Task: estimate the PBEsol result for HfSnSi2O8 (Immm).
Answer: density 6.638 g/cm³, mean distance to the nearest neighbour 1.843 Å, lattice constant a 5.879 Å, lattice constant b 6.334 Å, lattice constant c 6.467 Å and mean distance from the Hf site to its 6 nearest neighbours 2.043 Å

Task: estimate the PBEsol result for WS3 (P6/mmm).
Answer: density 4.263 g/cm³, mean distance to the nearest neighbour 2.323 Å, lattice constant a 9.028 Å, lattice constant c 4.636 Å and mean distance from the S site to its 2 nearest neighbours 2.325 Å

Task: estimate the r2SCAN result for Co7AuIn4 (P2/m).
Answer: density 10.29 g/cm³, mean distance to the nearest neighbour 2.584 Å, lattice constant a 5.347 Å, lattice constant b 4.298 Å, lattice constant c 7.508 Å and β of the conventional cell 90.76 °

Task: estimate the PBE result for HfSnO4 (C2/m).
Answer: density 7.000 g/cm³, mean distance to the nearest neighbour 2.071 Å, lattice constant a 11.32 Å, lattice constant b 4.037 Å, lattice constant c 8.036 Å and β of the conventional cell 111.1 °